DFT results

dizirconium silicide (Zr2Si) [I4/mcm, tetragonal], Hf in dilute solid solution
functional: DFT (r2SCAN)
remark: it replaces Zr
heat of solution at saturation: 0.02 eV
change of volume: -1.4 Å³ per solute atom

β-germanium(IV) nitride, aluminum substitutional on germanium (AlGe)
functional: r2SCAN with HSE06 band edges
remark: further charges may be stable
transition level above valence band (0/-1): 0.95 eV
transition level below conduction band (0/-1): 2.75 eV

N6Sc5Ti(10-1) [C2/m, monoclinic], N6Sc5Ti-terminated, with N6Sc5Ti beneath
functional: DFT (r2SCAN)
surface energy: 1.38 J/m²

Ba2IrO5 [Pnma], neutral Ba vacancy, site 4c at 0.02 0.25 0.21, Ba-rich
functional: DFT (r2SCAN)
unrelaxed formation energy: 8.82 eV

BiO19Ta7 [P-6c2, hexagonal]
functional: DFT (r2SCAN)
formation energy: -2.95 eV per atom

C [Fd-3m], interstitial Mn
functional: r2SCAN with HSE06 band edges
emission width at 300 K (electron capture at charge +1): 0.39 eV

Ge2ON2 [Cmc21], Sb on Ge's site, in equilibrium with the phases into which the crystal would decompose
functional: r2SCAN with HSE06 band edges
formation energy with Fermi level in mid gap: 2.24 eV

BaO12Sn4Zn3 [Im-3, cubic], nitrogen substitutional on oxygen (NO), in the growth limit that most favours this defect
functional: r2SCAN with HSE06 band edges
formation energy with Fermi level in mid gap: 2.84 eV